molybdenum (space group Im-3m, No. 229), H-O interstitial pair, separated by 2.29 Å, 1 host atom adjacent to both, 4 Mo around H, 4 Mo around O, 108-site supercell / PBEsol on rescaled r2SCAN geometries (remark: not checked against measurements) / binding energy (positive for attraction) 0.182 eV